Q: What does DFT (PBEsol) give for an Au_Ni[0] center in Zn4Cu2AuNi (space group #166) (calculated in a cell of 32 atoms)?
A: The density of states within about 0.4 eV of the Fermi level is 0.277 states/eV per atom.

Q: What does DFT (r2SCAN) give for AgCoHf4 (space group #123)?
A: The density of states within about 0.4 eV of the Fermi level is 0.631 states/eV per atom, the spin polarisation near the Fermi level is -3.45 % and the largest spin moment on one atom is 1.406 μB.

Q: What does HSEsol give for Ru3MoTi4 (space group #123)?
A: The density of states within about 0.4 eV of the Fermi level is 0.431 states/eV per atom.

Q: What does DFT (LDA) give for a Sn_Mg center in La4Mg3 (space group #65) (substitution level 1/12)?
A: The density of states within about 0.4 eV of the Fermi level is 1.309 states/eV per atom.